DFT results

Crystal; Space group; System; Method; Remark; Result; observed
AgHf2Te2(001) surface; I4/mmm; -; r2SCAN+D4; -; specific surface energy 0.18 J/m^2; -
Sm18Si4As17; R-3m; -; r²SCAN; -; "shear modulus G 53 GPa; Young's modulus E 129 GPa"; -
SmWN3; Pna21; -; r²SCAN; -; E_form -1.18 eV per atom; -
cubic RbCdF3; -; -; r²SCAN; -; K_0 66 GPa; bulk modulus 61.4 GPa (perovskite (cubic), 298 K, adiabatic, ultrasonic pulse)
Ni2B(331) surface; Fm-3m; spin-paired calculation; r²SCAN; -; work function φ 4.76 eV; -
NaMn2FeO6; C2/m; -; PBE0; -; net magnetization 0.10 μB/atom; -
Cs3K9B24O40Br4; Cm; -; r²SCAN; -; atomic volume 13.5 A^3/atom; -
Ge2Ru3O10; Cmmm; -; r²SCAN; -; K_0 259 GPa; -
ScHfRe3Al; R3m; -; r²SCAN; -; "D_calc 13.19 g/cc; E_compound − E_competing phases 29 meV atom⁻¹; E_coh per atom 6.57 eV per atom; Fermi-level density of states 0.50 per eV per atom"; -
K3BP2; P4/mbm; -; r²SCAN; -; "shear modulus G 11 GPa; Young's modulus E 28 GPa"; -
ThMgSbN; P4/nmm; -; r²SCAN; -; net magnetization 0.00 μB/atom; -
Sr3Nb2O7; I4/mmm; -; r2SCAN+rVV10; -; atomic volume 13.9 A^3/atom; -
Li3Sr3MgGa5Al8N16; P1; -; r²SCAN; -; net magnetization 0.00 μB/atom; -
GaAl3Sb3As(120) surface; Pmn21; -; r2SCAN+rVV10; -; specific surface energy 0.71 J/m^2; -
β′-MoO3; P21/c; (001) surface; r2SCAN+U; may be polar; specific surface energy 1.75 J/m^2; -
CsCuHfSe3; P21/m; -; HSE; -; E_form -1.30 eV per atom; -